amorphous phase of InGaZnO4 (270 K/ps quench), In atom (with a share of the trapped electrons; neighbours O at 2.16, 2.19, 2.19, 2.25 and 2.55 Å; nearest metal Zn at 2.63 Å; 2.0 Å from the defect) at an O vacancy (charge 0; the missing O was bonded to 1 In, 1 Ga and 2 Zn; nearest metals Zn at 1.8 Å, Ga at 1.9 Å, In at 2.0 Å, Zn at 2.5 Å and Zn at 3.7 Å) by r2SCAN ΔSCF (remark: not checked against measurements; a learned potential made the glass) → core-electron binding energy shift ΔCEBE of In 3d from the In mean in the defect-free film -0.31 eV